We ran RPBE on r²SCAN geometries on Co migration by the vacancy mechanism in TiSi in Pnma (on Ti's site, paired with a vacancy of Ti, axes b < c < a) and found that its Co magnetic moment at the saddle point is 0 μ_B.